Simulation summary

[r2SCAN+rVV10] α-cristobalite SiO2(101) with 4.9 single silanols per nm², surface O atom (bonded to H and Si, and to W of the adsorbate; donating an H bond to O; 0.2 Å below the adsorbate-free surface's top heavy atom) beside the adsorbed product of the step O-WCl4* + NH3 → O-WCl3(NH2)* + HCl (earlier: WCl5 binds at O-H and loses Cl as HCl), coverage 0.61 per nm² (remark: the product may have lower forms): bond distance R(O–H) = 0.97 Å, bond distance R(O–Si) = 1.66 Å, d(O–W_ads) = 2.43 Å, H···A contact length of the donated hydrogen bond (A = O) = 2.19 Å
[r2SCAN meta-GGA] HfO2 (Pca21), Si on Hf's site, net spin 1 μB at charge -1 and 0 μB at charge -2 (remark: such energies were too low in their lab check): E_opt (vertical), electron photoionization to the conduction band from charge -2 = 1.83 eV, vertical emission energy for radiative capture of a hole by the defect in charge state -2 = 3.10 eV